{"compound": "the gas-phase dissociative electron attachment e⁻ + ZrCl3(NCO) → ZrCl2(NCO) + Cl⁻", "method": "ωB97M-V//ωB97X-D3(BJ)", "remark": "not checked against measurements", "thermochemical threshold Eth(0 K) [eV]": 1.33}